Simulation summary

Ag₂Au₄Ga₃Al₃O₁₂ in C2/m (spin-paired calculation) was studied in HSE06, where its volume equals 11.6 Å³ per atom.
Within r2SCAN+rVV10, CdBe₃Se₄ in I4̄2m is found to have a density of 4.83 g/cm³, an energy above competing phases of 51 meV/atom and a cohesive energy of 3.81 eV/atom.